Sn migration by the vacancy mechanism in NiAl in Pm-3m (on Al's site, paired with a vacancy of Al) was studied in RPBE on r2SCAN geometries (remark: not checked against measurements), where its solute-vacancy binding energy (positive if they attract) equals 0.51 eV.